- Ra₂ZnTeO₆ (Fm3̄m, No. 225): HISS bulk modulus B 134 GPa
- cubic sodium antimonide, +1% uniaxial strain along [001]: HSE06 crystal density 3.055 g cm⁻³, ⟨d_NN⟩ 3.229 Å, min. Sb–1NN distance 3.229 Å, maximum first-shell Sb–neighbour separation r_max 3.229 Å, strain averaged over the two transverse directions -0.420 %; vs measured: unstrained Na3Sb (Na3As type, P63/mmc): density = 2.67 g/cm³
- thallium bismuth sulfide (TlBiS₂) (R3m, No. 160), on the lattice of TlBiSe2: HSE06 theoretical bandgap energy 1.55 eV; vs measured: unstrained TlBiS2 (R-3m): band gap = 0.4 eV
- CdZn₃Se₃Te (Cm, No. 8), -1.5% uniaxial strain along [001]: r2SCAN energy relative to the unstrained structure 1.066 meV/atom, applied uniaxial stress (σ > 0 for tension) -0.884 GPa
- CrB-type yttrium monosilicide (Cmcm, No. 63), +1.6% uniaxial strain along [100]: r2SCAN maximum first-shell Si–neighbour separation r_max 2.491 Å, strain averaged over the two transverse directions -0.375 %
- RePd₂PtO₆ (Cmmm, No. 65): PBEsol lowest zone-center optical phonon frequency (negative if imaginary) 75.84 cm-1
- Mg2La3Zn (Cmmm): SG4 volume per atom 28.2 Å³/atom
- BaSr₃Ni₄Si₄ (I4mm, No. 107), at 3 GPa: PBEsol lowest zone-center optical phonon frequency (negative if imaginary) 86.18 cm-1